Within DFT-PBEsol, C substituting for N (site 2 of 6) in ScAl2N3 (space group Cm) (5.56% C) is found to have a net spin moment of the cell of 0.999 μB and a largest spin moment on one atom of 0.278 μB.
Within DFT-PBEsol, Y substituting for Ba in BaAuSb (space group P63/mmc) (1 in 8) (remark: doubtful) is found to have a net spin moment of the cell of 0.326 μB and a largest spin moment on one atom of 0.058 μB.
Ba substituting for K in KCuS (space group P63/mmc) (1 in 8) was studied in r2SCAN+D3(BJ) (remark: doubtful: the moment doesn't fit the electron count, so bands are partly filled on this k-mesh), where its net spin moment of the cell equals 0.557 μB and its largest spin moment on one atom equals 0.096 μB.
The point defect V_Li^0 in high-pressure Ama2 lithium borohydride (simulation box of 48 atoms) was studied in DD-PBE0 (remark: doubtful), where its net spin moment of the cell equals 1 μB.